r²SCAN predicts that tetragonal CaMgLa2Ga8 (P-4m2) (1 + 1 superlattice) has an atomic volume of 20.9 Å³ per atom.
HSE gives VGe2 (I4/mmm) a formation energy from the elements of -0.13 eV per atom.
PET-MAD-S 1.6 (machine-learned potential) predicts that Mo3W3Ge2 (R-3) (2 + 2 superlattice) has a bulk modulus K of 218 GPa.
r²SCAN gives rhombohedral TiGaRuIr (R-3m) (2 + 2 superlattice) a mass per unit volume of 12.12 g/cm³, a ⟨d_NN⟩ of 2.604 Å, an a of 4.293 Å, a c-axis lattice parameter of 21.17 Å, a mean separation ⟨d⟩ between gallium and its 8 closest neighbors of 2.643 Å and a mean separation ⟨d⟩ between titanium and its 8 closest neighbors of 2.628 Å.
MS1 predicts that Zr2FeZn (P4/mmm) has an atomic volume of 17.5 Å³ per atom.
PBEsol+DMFT predicts that hexagonal ZrPdGa (P6_3/mmc) has a calculated VBM–CBM gap of 0.00 eV.
HSE predicts that YSi2 (P6/mmm) has a DOS within ~0.4 eV of E_F of 0.461 states/eV per atom.
r²SCAN predicts that HfTiFe4Al2 (P4/mmm) (1 + 1 superlattice) has an atomic volume of 12.7 Å³ per atom.
r²SCAN predicts that hexagonal ScCu2Ga3 (P6/mmm) has a mass per unit volume of 6.876 g/cm³, a ⟨d_NN⟩ of 2.573 Å, an a of 5.156 Å, a c-axis lattice parameter of 3.999 Å and a mean separation ⟨d⟩ between gallium and its 8 closest neighbors of 2.535 Å.
r2SCAN+rVV10 gives MoWBC2 (Imm2) (1 + 1 superlattice) (remark: doubtful: it includes the strain energy of another functional's geometry) a formation energy from the elements of 0.32 eV per atom.
GGA-PBEsol predicts that monoclinic Cr2TiTe2Se2 (P2_1/m) (2 + 2 superlattice) has a DOS within ~0.4 eV of E_F of 0.624 states/eV per atom, a degree of spin polarisation around E_F of 29.78 % and a maximum local spin moment of 3.033 Bohr magnetons.
GFN1-xTB (tight binding) gives tetragonal B2AsP (P-4m2) (3 + 3 superlattice) an atomic volume of 12.5 Å³ per atom.